Computed values

Formula  Symmetry  Case  Theory  Shortest Pb···Pb pair distance d$_{min}$ [Å]
triclinic Mg$_{5}$PbGe$_{6}$O$_{18}$  P1  middle dopant–dopant configuration  HSE06  4.907